Calculations on a freestanding (0001)-oriented film of wurtzite ZnO (P63mc, 6 cation layers thick) (2×2 supercell, 3 NH2⁻ adsorbed on the positive surface and as many H⁺ on the negative surface per 36 Å² cell) with r²SCAN+rVV10 (remark: not checked against measurements; the relaxation didn't fully converge) yield a mean bond length of O bound to 3 cations (at the polarization's negative face) of 1.91 Å, a mean Bader charge of O bound to 3 cations (at the polarization's negative face) of -1.26 e, a mean bond length of OH bound to 3 cations (at the polarization's negative face) of 2.05 Å and a mean Bader charge of OH bound to 3 cations (at the polarization's negative face) of -0.72 e.
Calculations on a polar o-phase (Pca21) HfO2 (110) film with 8 layers of metal ions and vacuum on both sides (polar c axis, 1 O adsorbed as peroxide per 36 Å² cell on each surface) with r²SCAN+rVV10 (remark: not checked against measurements) yield a mean bond length of O bound to 3 cations (at the surface) of 2.09 Å, a mean Bader charge of O bound to 3 cations (at the surface) of -1.30 e, a mean bond length of peroxide O bound to 1 cation (at the surface) of 2.07 Å, a mean Bader charge of peroxide O bound to 1 cation (at the surface) of -0.63 e, a mean bond length of peroxide O bound to 2 cations (at the surface) of 2.22 Å and a mean Bader charge of peroxide O bound to 2 cations (at the surface) of -0.75 e.
With r²SCAN+rVV10, we obtain for a free-standing 6-cation-layer film of hexagonal P-3m1 La2O3 with (01-11) faces (each face carrying 2 additional O as peroxide per 55 Å² cell, 2 × 1 lateral supercell, indexing cell 3.9 × 3.9 × 6.1 Å) (remark: not checked against measurements) a mean bond length of O bound to 3 cations (at the surface) of 2.31 Å, a mean Bader charge of O bound to 3 cations (at the surface) of -1.35 e, a mean bond length of O bound to 4 cations (at the surface) of 2.37 Å, a mean Bader charge of O bound to 4 cations (at the surface) of -1.36 e, a mean bond length of peroxide O bound to 2 cations (at the surface) of 2.54 Å and a mean Bader charge of peroxide O bound to 2 cations (at the surface) of -0.70 e.